First-principles data

At the DFT (r2SCAN) level, MgHf4SnC2 (space group P-6m2, hexagonal) shows an average QTAIM atomic volume of Mg of 10.9 Å^3, an average QTAIM atomic volume of Hf of 18.9 Å^3, an average QTAIM atomic volume of Sn of 27.3 Å^3 and an average QTAIM atomic volume of C of 14.2 Å^3.
At the DFT (r2SCAN) level, NbRh3 (space group P63/mmc, hexagonal) shows an average QTAIM atomic volume of Nb of 12.0 Å^3 and an average QTAIM atomic volume of Rh of 15.3 Å^3.
According to DFT (r2SCAN), TiMnAl (space group Amm2, orthorhombic) has an average QTAIM atomic volume of Ti of 12.4 Å^3, an average QTAIM atomic volume of Mn of 18.2 Å^3 and an average QTAIM atomic volume of Al of 14.9 Å^3.
According to DFT (r2SCAN), Sr2PdZn4Ge3 (space group P-4m2, tetragonal) has an average QTAIM atomic volume of Sr of 18.7 Å^3, an average QTAIM atomic volume of Pd of 22.2 Å^3, an average QTAIM atomic volume of Zn of 16.4 Å^3 and an average QTAIM atomic volume of Ge of 24.6 Å^3.
At the DFT (r2SCAN) level, Nd(OH)3 (space group P63/m) shows an average QTAIM atomic volume of Nd of 15.5 Å^3, an average QTAIM atomic volume of O of 14.1 Å^3 and an average QTAIM atomic volume of H of 3.1 Å^3.
According to DFT (r2SCAN), La3PdCu3 (space group Imm2, orthorhombic) has an average QTAIM atomic volume of La of 25.5 Å^3, an average QTAIM atomic volume of Pd of 23.9 Å^3 and an average QTAIM atomic volume of Cu of 22.0 Å^3.
At the DFT (r2SCAN) level, TiTa2Fe8Al (space group P3m1) shows an average QTAIM atomic volume of Ti of 10.2 Å^3, an average QTAIM atomic volume of Ta of 15.8 Å^3, an average QTAIM atomic volume of Fe of 13.2 Å^3 and an average QTAIM atomic volume of Al of 10.0 Å^3.
At the r²SCAN+rVV10 level, C11H14ClNOS (space group P21, monoclinic) shows an average QTAIM atomic volume of C of 10.0 Å^3, an average QTAIM atomic volume of H of 6.7 Å^3, an average QTAIM atomic volume of O of 18.6 Å^3, an average QTAIM atomic volume of N of 15.2 Å^3, an average QTAIM atomic volume of S of 14.6 Å^3 and an average QTAIM atomic volume of Cl of 30.6 Å^3.